Simulation summary

When InN₃Sc₂ in Immm, no. 71 ((010) in-plane biaxial strain of +1.6%, no out-of-plane cell relaxation) is calculated with r²SCAN, the energy relative to the unstrained cell is 7.997 meV/atom and the mean in-plane stress, positive in tension is 6.880 GPa.

When Cd₂HgS₂SnTe₂ in Cm, no. 8 is calculated with DFT-LDA, the density of states within about 0.4 eV of the Fermi level is 0.109 states/eV per atom.

When Ba₃Bi₂Se₆ in R3̄m, no. 166 (lattice fixed to that of Sr₃Bi₂Se₆) is calculated with rVV10, the lowest optical phonon at the zone centre (negative if imaginary) is 31.30 cm⁻¹.

We ran r²SCAN+rVV10 on AlBN₂ in Cm, no. 8 and found that its lattice constant a is 5.634 Å, its lattice constant b is 2.710 Å, its lattice constant c is 4.813 Å, its density is 3.059 g/cm³, its mean distance to the nearest neighbour is 1.584 Å and its β of the conventional cell is 103.6 °.

When RbCdInBr6 in P312 (on the lattice of RbCdInCl6) is calculated with r²SCAN, the mean distance to the nearest neighbour is 2.717 Å and the mean distance from the Br site to its 2 nearest neighbours is 2.682 Å.

When La₃P₂Se in Immm, no. 71 (lattice fixed to that of La₃P₂S) is calculated with r²SCAN, the mean distance to the nearest neighbour is 2.966 Å and the mean distance from the Se site to its 6 nearest neighbours is 3.052 Å.

When As₂Mg₄O in I4/mmm, no. 139 is calculated with GGA-PBEsol, the volume is 16.4 Å³ per atom.

When Na6Ga2As3P in Cm (on the lattice of Na6Al2As3P) is calculated with AM05, the theoretical smallest direct gap is 0.884 eV.

We ran DFT-LDA on LiTlRuH6 in P312 and found that its hole mass (harmonic mean over directions) is 0.435 m_e.

We ran RPA@r²SCAN on HfN₂Zn in R3̄m, no. 166 and found that its formation energy is -1.04 eV per atom.

When Ru2As3Bi in Pm is calculated with GGA-PBEsol, the density of states within about 0.4 eV of the Fermi level is 0.224 states/eV per atom and the highest zone-centre vibration of the computed cell is 309.4 cm⁻¹.

When AuIrO₂ in P6₃/mmc, no. 194 is calculated with SG4, the lowest optical phonon at the zone centre (negative if imaginary) is 32.58 cm⁻¹.

When Ta2MoVS8 in Pmm2 is calculated with r²SCAN+rVV10 (remark: doubtful: it includes the strain energy of another functional's geometry), the formation energy is -1.17 eV per atom.

We ran optB88-vdW on Mo₃Se₄Te₄W in P3m1, no. 156 (strained +3.38% in shear between [11̄00] and [112̄0]) (remark: doubtful: the gap is so narrow that the bands may be crossed or inverted) and found that its theoretical smallest direct gap is 0.135 eV.

When Hg₂Mg₃O₅ in I4/mmm, no. 139 is calculated with GGA-PBEsol, the density of states within about 0.2 eV of the Fermi level is 0.095 states/eV per atom.

When BaH₆IrLi in F4̄3m, no. 216 is calculated with PET-MAD-S 1.6 (machine-learned potential), the lowest optical phonon at the zone centre (negative if imaginary) is -46.92 cm⁻¹.

When KRhSe₂ in R3̄m, no. 166 is calculated with HSE, the theoretical band gap is 1.82 eV.

We ran HSE on HgSnCl6 in R-3 (remark: without LO-TO splitting) and found that its highest zone-center phonon frequency is 313 cm⁻¹.

We ran DFT-LDA on Cd₄SbSn in P4/mmm, no. 123 and found that its volume is 25.3 Å³ per atom.

When mercurous nitrite in P2₁/c, no. 14 (at 3 gigapascals) is calculated with HSE06+D3(BJ), the volume is 14.3 Å³ per atom.

We ran rVV10 on SnTe₄Ti in P3m1, no. 156 (remark: without LO-TO splitting) and found that its highest zone-center phonon frequency is 218 cm⁻¹.

When iodine chloride in P2₁/c, no. 14 is calculated with HSE06+D3(BJ), the formation energy is -0.45 eV per atom. Experimentally, ICl (P21/c) has a formation enthalpy of -8.44 kcal/mol (α, 298 K).

When PdPt₃ in I4/mmm, no. 139 is calculated with MACE-MPA-0 (machine-learned potential), the volume is 15.5 Å³ per atom.

When NbPd₄Ta₃ in I4/mmm, no. 139 is calculated with GGA-PBEsol, the density of states within about 0.4 eV of the Fermi level is 0.706 states/eV per atom, the highest zone-centre vibration of the computed cell is 228.0 cm⁻¹ and the energy of mixing from NbPd and TaPd in the P4/mmm structure is -2.145 meV/atom.

When Cu₄MgSc in F4̄3m, no. 216 is calculated with GGA-PBEsol (remark: without LO-TO splitting), the highest zone-center phonon frequency is 310 cm⁻¹.

When Ga3BNP3 in Cm is calculated with GGA-PBEsol (remark: without LO-TO splitting), the highest zone-center phonon frequency is 776 cm⁻¹.

When tungsten(VI) oxide in P4̄2₁m, no. 113 is calculated with B3LYP (remark: without LO-TO splitting), the highest zone-center phonon frequency is 1055 cm⁻¹.

When BCa₃O₃Sb in P6₃/mmc, no. 194 is calculated with AM05, the mean electronic relative permittivity is 5.576, the long-wavelength refractive index (mean over directions) is 2.361 and the birefringence (extraordinary less ordinary index) is -0.124.

When As₃Ga₅Sb₂ in Imm2, no. 44 is calculated with HISS+SOC, the theoretical band gap is 0.90 eV. Experiment gives GaAs0.6Sb0.4 (alloy, F-43m) a band gap of 0.95 eV (298 K, E0 transition; flash-evaporated films and bulk samples, optical measurement).

We ran HSE on α-calcium fluoride (strained +1.12% in shear between [001] and [110]) and found that its theoretical band gap is 9.45 eV. Experiment gives unstrained CaF2 (Fm-3m) a band gap of 12.0 eV (298 K).

When CdScZr₄ in Cmmm, no. 65 is calculated with HSE (remark: doubtful: it relaxed to a cell whose proportions differ from the given one's by over 8%), the lowest optical phonon at the zone centre (negative if imaginary) is 82.03 cm⁻¹.

When Ga₅IrLa in P4/mmm, no. 123 is calculated with GAM, the density of states within about 0.2 eV of the Fermi level is 0.354 states/eV per atom.